DFT results

* tetragonal Hf2SiAs3 (space group P-4m2): r²SCAN number of electrons in occupied 5d states per Hf atom 3.1, occupied Hf 5d band center relative to the Fermi level -3.09 eV, number of electrons in occupied 3p states per Si atom 2.7, number of electrons in occupied 4s states per As atom 1.5, occupied As 4s band center relative to the Fermi level -11.17 eV, number of electrons in occupied 4p states per As atom 3.5
* AgNi2GaF8 (space group Cmmm): r2SCAN+U total magnetic moment per atom 0.00 μB/atom
* monoclinic ytterbium beryllium hydride (YbBeH4) (space group C2/c): r²SCAN atomic volume 8.9 Å³ per atom
* tetragonal lanthanum palladium germanide (La4PdGe2) (space group I-42d): r²SCAN reflectance at 450 nm 48 %, reflectance at 550 nm 50 %, reflectance at 633 nm 51 %, reflectance at 650 nm 51 %